Computed values

- amorphous InGaZnO4, Ga atom (bonded to 5 O; to 6 O without the defect; 3.49 Å from the defect) at interstitial H (charge -1; as a hydroxyl; nearest metals Ga at 2.5 Å, In at 2.7 Å, In at 2.9 Å, In at 2.9 Å and Zn at 3.0 Å): LAK on r2SCAN geometries (remark: such values missed their lab check; a learned potential made the glass; it may ionize in a larger cell; metals trap two of the electrons, and in HSE06 such forms are almost never as stable as charge +1; includes a lasting rearrangement of the glass) ⁷¹Ga quadrupole coupling C_Q (eQV_zz/h) -24.1 MHz